Q: What does HISS give for a (112̄0)-oriented YAgSe₂ surface [P3̄m1] (12.1 Å film)?
A: The calculated E_gap is 2.7 eV.